Computed values

Si0.5Ge0.5(100)-(2×1), with one H on each dimer atom, PCl3 adsorbed, 1.22 nm² cell by optB88-vdW//r²SCAN+rVV10 (remark: not checked against measurements; one random arrangement of the alloy) -> non-dissociative adsorption energy (negative if bound) -0.44 eV
amorphous TiO2 with 4.1 OH per nm², TiCl4 adsorbed on a full inhibitor layer of bis(dimethylamino)dimethylsilane (bound by SiMe2(NMe2)2 + H* → SiC4H12N* + C2H7N; 2.0 per nm²), less one molecule per cell,, 1.46 nm² cell by optB88-vdW//r²SCAN+rVV10 (remark: not checked against measurements; one patch of a glass that a learned potential made) -> non-dissociative adsorption energy (negative if bound) -1.08 eV
non-crystalline SiO2 with 4.1 surface OH groups per square nanometer, tricarbonyl(1,3-cyclohexadiene)ruthenium adsorbed on a full inhibitor layer of trimethoxy(propyl)silane (bound by Si(nPr)(OMe)3 + H* → SiC5H13O2* + CH4O; 2.8 per nm²), slab cell with a surface area of 1.45 nm² by optB88-vdW//r²SCAN+rVV10 (remark: not checked against measurements; one patch of a glass that a learned potential made; the slab has a lower form) -> non-dissociative adsorption energy (negative if bound) -0.78 eV
NH2/NH-terminated amorphous Si3N4 (4.3 NH2/nm², 4.3 NH/nm²), Co(CO)3(NO) adsorbed, slab cell with a surface area of 1.16 nm² by ωB97M-V//r²SCAN+rVV10 (remark: not checked against measurements; its electronic state is in doubt; one patch of a glass that a learned potential made; the reference surface relaxed to a lower form; the slab has a lower form) -> non-dissociative adsorption energy (negative if bound) -0.59 eV
non-crystalline HfO2 with 6.7 surface OH groups per square nanometer, tetrakis(ethylmethylamido)hafnium adsorbed on a full inhibitor layer of trimethoxy(propyl)silane (bound by Si(nPr)(OMe)3 + H* → SiC5H13O2* + CH4O; 2.5 per nm²), slab cell with a surface area of 1.19 nm² by rev-vdW-DF2//r²SCAN+rVV10 (remark: not checked against measurements; one patch of a glass that a learned potential made) -> non-dissociative adsorption energy (negative if bound) -0.68 eV
bare Mo(110), bis(acetylacetonato)dioxomolybdenum adsorbed on a full inhibitor layer of bis(dimethylamino)dimethylsilane (bound by SiMe2(NMe2)2 → SiC6H17N2* + ½ H2; 2.0 per nm²), less one molecule per cell,, 1.54 nm² cell by rev-vdW-DF2//r²SCAN+rVV10 (remark: not checked against measurements) -> non-dissociative adsorption energy (negative if bound) -5.04 eV
amorphous Al2O3 with 7.2 OH per nm², tetrakis(dimethylamido)molybdenum adsorbed on a full inhibitor layer of aniline (bound by aniline + OH* → C6H6N* + H2O; 4.5 per nm²), less one molecule per cell,, 1.11 nm² cell by optB88-vdW//r²SCAN+rVV10 (remark: not checked against measurements; one patch of a glass that a learned potential made; the slab has a lower form) -> non-dissociative adsorption energy (negative if bound) -0.93 eV
pristine TiN(100), bis(ethylcyclopentadienyl)ruthenium adsorbed on a full inhibitor layer of CF3COOH (bound by CF3COOH → C2O2F3* + ½ H2; 5.6 per nm²), slab cell with a surface area of 1.78 nm² by rev-vdW-DF2//r²SCAN+rVV10 (remark: not checked against measurements) -> non-dissociative adsorption energy (negative if bound) -0.69 eV
bare Ru(0001) surface, benzoic acid adsorbed, slab cell with a surface area of 1.01 nm² by r²SCAN+rVV10 -> non-dissociative adsorption energy (negative if bound) -3.45 eV
Cu2O(100) model of the Cu native oxide, with 5.6 bridging OH sites per nm², HfCl4 adsorbed on a full inhibitor layer of butanethiol (bound by BuSH + OH* → C4H9S* + H2O; 5.6 per nm²), slab cell with a surface area of 1.43 nm² by optB88-vdW//r²SCAN+rVV10 (remark: not checked against measurements) -> non-dissociative adsorption energy (negative if bound) -0.44 eV
bare W(110), HfCl4 adsorbed on a full inhibitor layer of trichloro(propyl)silane (bound by Si(nPr)Cl3 → SiC3H7* + 3 Cl*; 1.3 per nm²), 1.48 nm² cell by rev-vdW-DF2//r²SCAN+rVV10 (remark: not checked against measurements) -> non-dissociative adsorption energy (negative if bound) -0.86 eV
hydroxylated monoclinic ZrO2(-111), with 4.5 bridging OH per nm², tricarbonyl(2,3-dimethylbutadiene)ruthenium adsorbed, 1.33 nm² cell by optB88-vdW//r²SCAN+rVV10 (remark: not checked against measurements) -> non-dissociative adsorption energy (negative if bound) -1.00 eV
bare Cu(111) surface, methoxo(methyl)bis(methylcyclopentadienyl)hafnium adsorbed, slab cell with a surface area of 1.48 nm² by optB88-vdW//r²SCAN+rVV10 (remark: not checked against measurements) -> non-dissociative adsorption energy (negative if bound) -1.08 eV
amorphous Ta2O5 with 4.7 OH per nm², H2O adsorbed on a full inhibitor layer of acetylacetone (enol) (bound by Hacac + OH* → C5H7O2* + H2O; 3.1 per nm²), 1.27 nm² cell by HSE06-D3(BJ)//r²SCAN+rVV10 (remark: r2SCAN+rVV10 missed its lab check on layers' densities and losses; one patch of a glass that a learned potential made; the slab has a lower form) -> non-dissociative adsorption energy (negative if bound) -0.51 eV